formula	case	theory	remark	result
a free-standing (10-10) film of 6 cation layers cut from wurtzite (P63mc) GaN	at -2% biaxial strain, bare	r2SCAN+rVV10	not checked against measurements	mean cation–N bond length for 3-coordinate N at the surface 1.86 angstrom; average Bader charge of surface N_3c -1.54 e; mean cation–N bond length for 4-coordinate N at the surface 1.92 angstrom; average Bader charge of surface N_4c -1.60 e
manganese at the Σ5 (001) twist grain boundary in face-centered cubic copper	one solute atom per 0.64 nm²	RPBE	the same calculation in r2SCAN missed its lab check	impurity segregation energy from substitutional solution in bulk copper, energetically most favourable site (negative if bound) -0.15 eV